AMSET (on r2SCAN's bands) run on Ga2Ca6As2Se5 (R-3m, rhombohedral), light: sun, lifetime: 1, gap: G0W0, bands: semilocal finished: electron mobility in the cell = 228.8 cm2/V·s, hole drift mobility in the PV cell = 11.2 cm2/V·s